Experimentally, bulk CsVO3 (Pbcm) has an optical gap of 3.4 eV (absorption edge, approximate). Calculations on the (010) surface of CsVO3 (Pbcm) (6.1 Å film) with GGA-PBEsol yield a theoretical band gap of 3.06 eV.

Calculations on tetragonal TaMo8 (No. 139) with EAM (force field) yield a bulk modulus of 255 GPa.